Compound, Space group, lab value, Theory, Result
AlReO4, "C2/m, no. 12", -, HSE, maximum local magnetic moment 0.41 μ_B; saturation magnetic polarisation Js 0.00 T
bismuth(III) oxide, "P42, no. 77", "Bi2O3 (P21/c): formation enthalpy -138 kcal/mol, or -1.2 eV/atom (298 K)", r²SCANh, E_form -1.14 eV atom⁻¹
MnFe6In4GaO18, "Pnnm, no. 58", -, r²SCAN+U+rVV10, computed energy gap 1.38 eV
SrFe4V2O12, "R3m, no. 160", -, r²SCAN+U, energy lowering from the most stable collinear to a spiral spin structure 11.4 meV per magnetic atom; magnitude of the spin-spiral wave vector q 363 ° per nm; pitch length of the magnetic spiral 10 angstrom; canting angle from collinear alignment of the spin spiral's closest spins that rotate relative to each other 60 deg
Cu3AsP, P4/nmm, -, r²SCAN+rVV10, E_form 0.04 eV atom⁻¹
Mn13Si3, "P4mm, no. 99", -, r²SCAN, E_form -0.15 eV atom⁻¹
L12 NiPt3, "Pm-3m, no. 221", -, "PBEsol+DMFT at 600 K with a fixed double counting, paramagnetic", PM-state E_gap (DMFT) 0.0 eV; m*/m_band (DMFT) 1.65; γ per formula unit (DMFT) 28.2 mJ/(mol K²); maximum DMFT instantaneous local moment √⟨m_z²⟩ 1.08 μ_B; largest screened local moment along one axis from paramagnetic DMFT 0.46 μ_B
AlO(NO3), "P63/m, no. 176", -, HSE, computed energy gap 5.14 eV